compound & system & functional & remark & result \\
\hline
an α-In2Se3-type monolayer of Ga2S3 & at -4% biaxial strain, uniform polarization reversal at fixed lattice, starting with the fourfold metal below and sixfold above, s is the path length over all atoms & r²SCAN+rVV10 & not checked against measurements & height of the middle anion above the metals' mean at s = 2.17 Å 0.00 Å \\
an α-In2Se3-type monolayer of Ga2Se3 & at +4% biaxial strain, uniform polarization reversal at fixed lattice, starting with the fourfold metal below and sixfold above, s is the path length over all atoms & r²SCAN+rVV10 & not checked against measurements & height of the middle anion above the metals' mean at s = 2.17 Å 0.04 Å; height of the middle anion above the metals' mean at s = 2.46 Å 0.00 Å \\